First-principles data

[r2SCAN meta-GGA] CoZnAl (Fdd2): calculated E_gap = 0.00 eV
[r2SCAN+rVV10] NaCdSb (F-43m): modulus of rigidity (G) = 21 GPa, modulus of elasticity in tension = 54 GPa